## monoclinic wolframite ScNbO₄, Hf atom occupying a Nb lattice site, 1 in 4
DFT (r2SCAN) results
remark: doubtful
substitutional energy: 0.73 eV

## ordered Hf₀.₅Ti₀.₅Al in #123, Na atom occupying a Hf lattice site, 1 in 8
PET-OMat-S (machine-learned potential) results
substitutional energy: 1.94 eV

## ScPd₅Al₄ in #123, W atom occupying a Sc lattice site, 1 in 4
DFT (PBEsol) results
substitutional energy: 2.86 eV

## Sr3AlO4F in I4/mcm, K substituting for Sr (10-fold site), 1 in 12
DFT (r2SCAN) results
substitutional energy: 4.11 eV